Calculated properties

Formula, Symmetry, System, Method, Result
Ba2MnO3, C2/c, (010) surface, r2SCAN+U, surface energy 0.65 J/m2
MnFe2Co3, P-3m1, -, DFT-r2SCAN, computed band gap 0.00 eV
ThSc8Si2S9, C2/m, -, DFT-r2SCAN, density 3.68 g/cm³; energy above competing phases 69 meV/atom; cohesive energy 5.59 eV/atom; states at Fermi level 0.26 per eV per atom
barium tin oxide Ba5Sn4O13, P4/mmm, -, DFT-HSE06, computed least direct gap 2.85 eV; computed band gap with spin-orbit coupling 2.65 eV
LiGeB6, Cmce, -, r2SCAN+rVV10, net moment 0.00 μB/atom
Zr3Si2AsS3, Pmmn, (001) surface, DFT-r2SCAN, work function 4.67 eV
ReB2-type RuB2, -, -, DFT-r2SCAN, energy of formation -0.30 eV/atom
CaTi2O5, P1, start: r²SCAN, G0W0@r2SCAN, least direct gap by G0W0 from r2SCAN 3.62 eV; excess of the least direct gap over the band gap by G0W0 from r2SCAN 0.00 eV